First-principles data

compound; space group; method; computed bandgap [eV]; expt.
ScIr4Zn3; Cmmm; DFT (r2SCAN); 0.00; -
CaCO3; P3221; hybrid DFT (HSE06); 7.36; -
AuInTe2; Ibam; r²SCAN+rVV10; 0.86; -
MoBe2C2; P-3m1; DFT (PBE); 0.00; -
RuP4 (ruthenium tetraphosphide); P2_1/c; DFT (r2SCAN); 1.31; RuP4 (r, CdP4 type, P21/c): band gap 0.38 eV (powder, 300 to 500 K, thermal gap, twice the resistivity activation energy, resistivity vs temperature)
KSbF6 (potassium antimony hexafluoride); R-3m; r²SCAN0; 9.13; -
PbSnTeSe; R3m; hybrid DFT (HSE06); 0.41; -
Cs2NiAs2; C2/m; hybrid DFT (HSE06); 1.78; -
Mn4NiZnB4; Pmm2; DFT (r2SCAN); 0.00; -
KBiHfS4; Pmm2; r²SCAN+rVV10; 1.54; -
Mg4Sb2S; I-4m2; DFT (r2SCAN); 1.59; -
KHgF3; P4/mmm; hybrid DFT (HSE06); 3.32; -